Computed values

When a Ga atom (with a share of the trapped electrons; neighbours O at 1.90, 1.91 and 1.92 Å; nearest metal In at 2.63 Å; 1.53 Å from the defect) at an O vacancy with one H 2.8 Å away (charge -1; as H on metal; the missing O was bonded to 1 In, 1 Ga and 2 Zn; the metals nearest to the vacant site are Ga at 1.5 Å, In at 1.8 Å, Zn at 2.7 Å, Zn at 2.9 Å and Zn at 3.0 Å) in amorphous In-Ga-Zn-O (In:Ga:Zn = 3:1:2) is calculated with HSE06 ΔSCF on r2SCAN geometries (remark: not checked against measurements; a learned potential made the glass; it may ionize in a larger cell; metals trap two of the electrons, and in HSE06 such forms are almost never as stable as charge +1; without the cell's charged background, about 0.2 eV higher per unit of positive charge), the Ga 2p core-level binding energy shift relative to the Ga average in the defect-free film is -0.71 eV.
When antipolar orthorhombic (Pbca) Hf0.5Zr0.5O2 with Y on 9.38% of the cation sites and V on 9.38% of the cation sites (stress-free, one quasi-random Hf13Zr13Y3V3O64 cell) is calculated with r²SCAN (remark: not checked against measurements; the polar phase is strongly distorted), the energy relative to the polar o-phase (Pca2_1) is 31.2 meV per formula unit.
We ran r²SCAN on a Zn atom (bonded to 4 O; 3.74 Å from the defect) at interstitial H (charge -1; as H on metal; nearest metals Zn at 1.7 Å, In at 1.9 Å, Zn at 2.2 Å, Zn at 3.3 Å and In at 3.5 Å) in amorphous In-Ga-Zn oxide (In:Ga:Zn = 5:1:6) (remark: not checked against measurements; a learned potential made the glass; usually not the lowest form at this charge; without the cell's charged background, about 0.2 eV higher per unit of positive charge; with the core hole its sign may differ) and found that its initial-state Zn 1s binding energy relative to the average for zinc in the defect-free film is 0.03 eV and its initial-state Zn 1s core-level binding energy shift relative to the same atom in the defect-free structure is 0.07 eV.
When a vacancy–C defect pair (Vac_O–C_O) in theta-alumina (lowest-energy structure on the migration pathway) is calculated with PBEsol (remark: depends on the cell's size; not checked against measurements), the defect relaxation volume for q = 0 is 3.9 Å3.
We ran ωB97M-V//ωB97X-D3(BJ) on [WOCl3(py)]⁻ formation by dissociative electron attachment to gas-phase WOCl4(py), with a neutral Cl atom as co-fragment (py: pyridine) (remark: not checked against measurements) and found that its 0 K thermochemical limit for the reaction is 0.43 eV.
When gaseous Al(OSiH3) (name: (siloxo)aluminium) is calculated with binary-encounter-Bethe (BEB) theory on G0W0 levels//ωB97X-D3(BJ) (remark: not checked against measurements), the electron energy at the ionization cross section maximum is 63 eV.
We ran HSE06 on Sn on Si's site next to Te on Si's site in diamond cubic Si (Fd-3m) (net spin 0 μB at charge +2 and 1 μB at charge +1) (remark: such energies were too low in their lab check) and found that its vertical transition energy for radiative electron capture, initial charge state +2 is 0.34 eV, its Franck-Condon photoionization energy for electron release from charge +1 is 0.40 eV, its Eem for hole capture at q = +1 (vertical, if radiative) is 0.73 eV and its vertical excitation energy from the VBM to the defect level, initial charge state +2 is 0.80 eV.
We ran RPBE on r2SCAN geometries on Rh diffusing by the vacancy mechanism in titanium monosilicide (Pnma) (substituting for Ti, with an Ti vacancy partner, cell setting b < c < a) (remark: the same calculation in r2SCAN missed its lab check) and found that its activation energy of diffusion at a fixed vacancy concentration is 2.62 eV.
When an La atom inserted into amorphous In2O3 (charge q = +3, EF − E_VBM = Eg/2, mean of the per-cell minimum-energy sites) is calculated with PBEsol on r2SCAN geometries (remark: not checked against measurements; a learned potential made the glass), the solution energy referenced to bulk La is -8.39 eV and the solution energy relative to a free La atom is -13.13 eV.
When a H–In defect pair (H_i–In_Ge) in diamond-cubic germanium (Fd-3m) (at the measured lattice, charge 0, atom: Ge with 3 Ge at 2.42 to 2.44 Å and 1 In at 2.52 Å, 2.5 Å from the defect) is calculated with PBEsol ΔSCF on r2SCAN geometries (remark: such values missed their lab check; one k-point can split like atoms by about 0.3 eV; less sure, as charge may have moved towards the hole), the ΔBE(Ge 2p) vs. defect-free bulk is -0.28 eV.
We ran HSE06 on r2SCAN geometries on an O atom (bonded to 2 In and 1 Ga at 1.86 to 2.14 Å) (the 2nd highest in coupling of 3 such) in amorphous In-Ga-Zn-O (In:Ga:Zn = 2:3:1) (sample 3, generated by quenching, no defect introduced) (remark: such values missed their lab check; a learned potential made the glass) and found that its ¹⁷O quadrupole coupling constant (C_Q) is 4.66 MHz.
We ran r²SCAN on a H–Be defect pair (H_i–Be_Ga) in zinc-blende gallium arsenide (q = 0) (remark: such values missed their lab check; one k-point can split like atoms by about 0.3 eV) and found that its As 3d initial-state CLS (binding-energy scale, perfect-crystal reference) of one atom at a distance of 2.4 Å from the defect centre is 0.52 eV and its As 3d binding-energy shift from the defect-free crystal in the initial-state approximation (average of 3 atoms 2.5 Å from the defect center) is -0.21 eV.